Simulation summary

Q: What does PBEsol give for neutral V(Ir) in tetragonal LaTi2Ir2 [I4/mmm, #139] (25-atom simulation cell, with respect to the elemental phases)?
A: The formation energy is 3.76 eV.

Q: What does MACE-MPA-0 (machine-learned potential) give for orthorhombic Zr2ScRhCu2Al3 [Amm2, #38]?
A: The elastic Debye temperature is 368.1 K.

Task: estimate the PBEsol result for a neutral H interstitial in RbCdInCl6 [P312] (27-atom cell).
Answer: theoretical widest gap near the Fermi level 2.451 eV and theoretical gap between filled and empty levels 0.160 eV

Task: estimate the PBEsol result for neutral V(Au) in trigonal Zr3Pt2AuAl3 [P31m, #157] (54-atom supercell).
Answer: density of states within about 0.4 eV of the Fermi level 0.576 states/eV per atom